Computed values

bare (010) surface of NiSi (space group Pnma, b < a and b < c), surface Ni atom (bonded to 4 Si, and to Hf of the adsorbate; 0.1 Å below the adsorbate-free surface's top heavy atom) beside intact adsorbed Hf(NMe2)4, coverage 0.44 per nm²
functional: RPBE ΔSCF on r2SCAN+rVV10 geometries
remark: its lab check passed, but had no case like this; the thin slab distorts; the surface is metastable, as it has a lower form; partly dissociated, with a bond stretched by over 18%
Ni 2p3/2 core-level shift with respect to the substrate line: -0.63 eV

protolytic elimination of H2 from SiH2I2 + CH3CH(CH3)OH to form SiHI2OCH(CH3)2 in the gas phase
functional: CCSD(T)//ωB97X-D3(BJ)
remark: the same calculation in ωB97M-V missed its lab check on activation energies; its basis overbinds saddles with such heavy atoms, so the barrier is probably too low
enthalpy of the singlet transition state relative to the separated reactants at 298 K: 110.0 kJ mol⁻¹

Pt(CH3)2(cod)/O3 thermal ALD process for Pt on Pt(111), doses: 10 Pa for 2 s then 100 Pa for 10 s, with 5 s purges, cod: 1,5-cyclooctadiene
functional: a mean-field microkinetic model on optB88-vdW//rev-vdW-DF2 (worse than guessing on published processes)
remark: this model missed its lab check; depends on steps whose barriers are unknown; the precursor already loosens a ligand as it lands; the model has no sink for the precursor's carbon, so any that stays limits growth; saturation is unsure, as dense layers rebuild the surface; the window has gaps
T_min of the ALD window (scan range 50–400 °C): 200 °C

zinc(II) oxide (ZnO), interstitial Li, charge +1, C3v symmetry
functional: RPBE at r2SCAN's lattice
mean separation of the defect's lithium atom from 3 neighbouring oxygen atoms: 1.949 Å

gaseous Ga(O2CH)3, name: tris(formato)gallium
functional: binary-encounter-Bethe (BEB) theory on Hartree-Fock orbitals with an ωB97M-V threshold
remark: this method missed its lab check
peak total electron-impact ionisation cross-section: 15.3 Å²

SiMe3(NMe2) adsorbed on GaAs(110), with one OH on each top Ga and one H on each top As, coverage 0.74 per nm², intact
functional: r2SCAN+rVV10
remark: not checked against measurements; the surface is metastable, as it has a lower form; at best metastable, as a reacted form is lower in r2SCAN+rVV10
adsorption energy (negative if bound): -0.75 eV

AlSb (F-43m) with Ge on 1.56% of the Sb sites (2.7×10²⁰ cm⁻³), periodic array of neutral dopants, at the undoped r2SCAN+rVV10 lattice, no spin-orbit coupling
functional: LAK on r2SCAN geometries
remark: not checked against measurements
εv − εF for the undoped host with a jellium background at matched hole concentration: 0.115 eV

protolytic elimination of HCl from W(OH)2Cl4 + H2O to form W(OH)3Cl3 in the gas phase
functional: ωB97M-V//ωB97X-D3(BJ)
remark: this method missed its lab check on activation energies
enthalpy of the singlet transition state relative to the separated reactants at 298 K: 60.8 kJ mol⁻¹